cubic AlLiMoOs [F4̄3m], +2.4% biaxial strain in the (001) plane, other dimensions held / HSE06 / density of states within about 0.2 eV of the Fermi level: 0.050 states/eV per atom / energy relative to the unstrained cell: 21.50 meV/atom / mean in-plane stress, positive in tension: 10.05 GPa
orthorhombic Ba₂NaSr [Cmmm] / HSE06 / density of states within about 0.2 eV of the Fermi level: 1.119 states/eV per atom / mean Fermi velocity: 2.746 10⁵ m/s